Simulation summary

Task: estimate the hybrid DFT (HSE06) result for a H interstitial complexed with Zr incorporated on the Al sublattice in wurtzite AlN (charge -1, spin 1/2, about Cs symmetry, nucleus: Al with 4 N at 1.81 to 1.90 Å, 3.23 Å from the atom with the most spin, mean of 2 alike) (remark: the sign means little, as η is near 1).
Answer: ²⁷Al quadrupolar coupling constant 3.78 MHz and asymmetry of the EFG tensor 0.93

Task: estimate the DD-PBE0 on HSE06 geometries result for Mg incorporated on the Al sublattice in theta-Al₂O₃ (charge 0, spin 1/2, on the Al site with 6 O at a mean 1.93 Å, about C1 symmetry, nucleus: Al with 4 O at 1.73 to 1.83 Å, 1.83 Å from the atom with the most spin) (remark: HSE06, which gave the structure, may spread the hole too far).
Answer: ²⁷Al quadrupolar coupling constant 10.7 MHz and net unpaired spin inside the atomic Voronoi polyhedron -0.003 electrons